compound; symmetry; case; functional; remark; ⁸⁹Y isotropic hyperfine coupling constant [MHz]; Y-89 axial HFCC b (A∥ = a_iso + 2b) [MHz]
cubic Y2O3; Ia-3; Al on Y's site next to Hf on Y's site, charge 0, spin 1/2, on the Y site with 6 O at a mean 2.28 Å and the Y site with 6 O at a mean 2.28 Å, about C1 symmetry, nucleus: Y with 6 O at 2.30 to 2.36 Å, 3.77 Å from the atom with the most spin; HSE06; "hardly checked against measurements for such a metal; the orbital term is left out, and may be large; the isotropic part lacks core polarization"; -34.1; -3.34